Calculated properties

Q: What does r2SCAN ΔSCF give for an O atom (neighbours Ga at 1.87 Å (which has 5 O), Ga at 2.10 Å (5 O), In at 2.14 Å (6 O), In at 2.26 Å (5 O); 2.49 Å from the defect) at an O vacancy with one H 2.3 Å away (charge -1; as H on metal; the missing O was bonded to 1 In and 3 Ga; the metals nearest to the vacant site are Ga at 1.6 Å, Ga at 1.7 Å, Ga at 2.3 Å, In at 2.7 Å and Ga at 3.3 Å) in amorphous In-Ga-O with In:Ga = 1:2 (remark: not checked against measurements; a learned potential made the glass; metals trap two of the electrons, and in HSE06 such forms are almost never as stable as charge +1; without the cell's charged background, about 0.2 eV higher per unit of positive charge)?
A: The ΔBE(O 1s) relative to the O mean in the defect-free film is -0.95 eV.

Q: What does LAK on r2SCAN geometries give for an In atom (neighbours O at 2.09, 2.12, 2.18, 2.19 and 2.31 Å; H at 2.06 Å; nearest metal Zn at 3.12 Å; 2.06 Å from the defect) at an O vacancy holding one H (charge 0; as H on metal; the missing O was bonded to 1 In and 2 Zn; nearest metals Zn at 1.9 Å, In at 2.2 Å, Zn at 2.2 Å, In at 2.8 Å and Zn at 3.1 Å) in In-Ga-Zn oxide (amorphous, 2:1:3 metal atomic ratio) (remark: not checked against measurements; a learned potential made the glass; it may ionize in a larger cell; the isotropic part lacks core polarization; this form is never the stable one in HSE06)?
A: The isotropic hyperfine constant A_iso of ¹¹⁵In is 69.6 MHz, the smallest-magnitude principal value of the ¹¹⁵In hyperfine tensor is 62.5 MHz, the principal hyperfine parameter A_ii of ¹¹⁵In (second largest in magnitude) is 63.2 MHz and the principal value of A(¹¹⁵In) with the largest magnitude is 83.3 MHz.

Q: What does HSE give for Ga on the Al site complexed with C on the O site (Ga_Al–C_O) in α-Al2O3 (in its lowest form at each charge) (remark: the supercell may bias an open shell's anisotropy; not checked against measurements)?
A: The dΔE_f/dε for (001) in-plane biaxial strain (positive in tension), q = -1, ε_F = 0 at the VBM is -345 meV/%, the lowest slope of formation energy vs. tensile strain among defect orientations, uniaxial stress along [100], charge -1, Fermi level at the valence band maximum is -142 meV/% and the upper limit over orientations of the formation energy vs. tensile strain slope, uniaxial stress along [100], charge -1, Fermi energy at the valence band edge is -101 meV/%.

Task: estimate the r²SCAN result for an O atom (bonded to 2 In and 1 Zn; 2.80 Å from the defect) at an O vacancy holding one H (charge -1; as H on metal; the missing O was bonded to 1 In, 2 Ga and 1 Zn; nearest metals Ga at 1.5 Å, Zn at 1.7 Å, In at 2.4 Å, Ga at 2.5 Å and Ga at 2.9 Å) in amorphous InGaZnO4 (remark: such values missed their lab check; a learned potential made the glass; it may ionize in a larger cell; metals trap two of the electrons, and in HSE06 such forms are almost never as stable as charge +1).
Answer: ¹⁷O quadrupole coupling C_Q (eQV_zz/h) 4.75 MHz and quadrupole asymmetry parameter η 0.54

Q: What does HSE06 + a hydrogenic model with r2SCAN's band mass give for a B interstitial (B_i) in BiSbTe3 (#10) (an ordered alloy) (remark: an unsure finite-size correction; a lower state may be missing; spin-orbit coupling matters here, and is left out; this method missed its lab check)?
A: The charge-state transition level (0/1+) referenced to the VBM is 0.63 eV and the charge-state transition level (0/1+) under the CBM is 0.00 eV.

Q: What does r2SCAN+rVV10 give for the etch step (*O)2Si(OH)2 + H2O(g) + H2O(g) → (*O)Si(OH)3 + *OH + H2O(g) (H2O breaking the Si-O back bond, with a second H2O as the proton's relay; once the site has reacted with 1 H2O) on amorphous SiO2 surface with 1.4 free OH/nm² (at the Si that starts bonded to O at 1.61, O at 1.62, O at 1.63 and O at 1.63 Å, whose 1.63 Å bond breaks, 1.45 nm² cell) (remark: not checked against measurements; a better way to the gas may need less; one patch of a glass that a learned potential made; one site of one small amorphous model; the surface is metastable, as it has a lower form)?
A: The desorption energy of the gas-phase product is 0.50 eV.

Q: What does transition-state theory on r2SCAN+rVV10 give for the reaction C2H5* → H* + C2H4(g) (β-hydride elimination; the group's β H atom goes to a surface As atom that is three or more bonds from its site) at two bonded surface atoms (In-C2H5 and bare As) on otherwise clean (110)-oriented InAs surface (1.57 nm² cell) (remark: not checked against measurements)?
A: The log10[k(400 °C)/s⁻¹], starting from the first state of the path is 3.7, the log10[k(550 °C)/s⁻¹], starting from the first state of the path is 5.3 and the log10[k(700 °C)/s⁻¹], starting from the first state of the path is 6.5.

Task: estimate the HSE06 ΔSCF result for a Ga atom (bonded to 4 O at 1.85 to 1.89 Å and 1 F at 2.17 Å; bonded to the added F; 3.6 Å into the amorphous In3GaZn2O8 from the interface) at an O vacancy with added F (charge +1; 2.8 Å into the amorphous In3GaZn2O8 from the interface) in a stack of HfO2 on In3GaZn2O8 (both amorphous) (remark: atoms' shifts narrowly missed their lab check; one small model of the interface).
Answer: ΔBE(Ga 2p) vs. the interior mean of defect-free amorphous In3GaZn2O8 0.76 eV